Simulation summary

Q: What does RPBE give for the Σ3 (111)[1-10] symmetric tilt grain boundary in CsCl-type IrAl (pulled along its normal at 0 K with the lateral lattice held, 32-site bicrystal 4.2 Å across at its narrowest with boundaries 14 Å apart) (remark: not checked against measurements)?
A: The change in the ideal tensile strength from the perfect crystal's (that being pulled the same way in its smallest cell) is -18.0 %.